Calculated properties

IGZO (No. 10), Ag at the Ga position, with its cations ordered, net spin 0 μB at charge 0 and 1 μB at charge -1 by HISS (remark: such values missed their lab check) -> emission bandwidth at 0 K for electron capture by a center of charge 0 0.58 eV, emission FWHM at 0 K for hole capture in charge state -1 0.50 eV